{"compound": "Y3Co", "space_group": "Pnma", "system": "species: H2 O2", "method": "DFT-r2SCAN", "energy liberated on incorporation of H₂ [eV per molecule]": 2.40, "first-step gravimetric H₂ capacity [%]": 1.24, "energy liberated on incorporation of O₂ [eV per molecule]": 12.90, "first-step gravimetric O₂ capacity [%]": 14.7}